{"compound": "Sn2Sb2SeTe4", "space_group": "Cm", "method": "r2SCAN", "average nearest-neighbor distance around Sn (CN = 6) [Å]": 3.132}
{"compound": "chalcopyrite ZnSnAs2", "space_group": "I-42d", "system": "(110) surface, 8.3 Å film", "method": "PBEsol", "average distance from each atom to its closest neighbor [Å]": 2.480, "vertical distance between the film's topmost and bottommost nuclei [Å]": 6.774, "smallest interatomic separation [Å]": 2.413}
{"compound": "Ti2CN", "space_group": "R-3m", "system": "(10-10) slab, film 3.5 angstroms in thickness", "method": "r2SCAN", "electron work function [eV]": 3.14}
{"compound": "calcium phosphide (Ca2P)", "space_group": "R-3m", "system": "at a (0001) biaxial strain of -1%", "method": "PBEsol", "average DOS within approximately ±0.4 eV of the Fermi level [states/eV per atom]": 0.521}